Computed values

When ZrCu6Si2(102) (P4/mmm) is calculated with DFT-r2SCAN, the surface energy is 1.59 J/m^2.